| compound | case | theory | remark | minimum bond distance r_min(Si–Ni) [angstrom] | largest bonded Si–Ni distance [angstrom] | Si–Si bond length [angstrom] | distance from surface Si to the bonded C atom of the adsorbate [angstrom] |
|---|---|---|---|---|---|---|---|
| bare NiSi(010), in the setting Pnma, whose b is the shortest axis | surface Si atom (bonded to 4 Ni and Si, and to C of the adsorbate; 0.2 Å above the adsorbate-free surface's top heavy atom) beside reacted AlHMe2 (split into CH4Al (on Ni and Si) and CH3 (on Si)), coverage 0.89 per nm² | r²SCAN+rVV10 | the thin slab distorts; the surface is metastable, as it has a lower form; other products may be lower | 2.26 | 2.47 | 2.50 | 1.89 |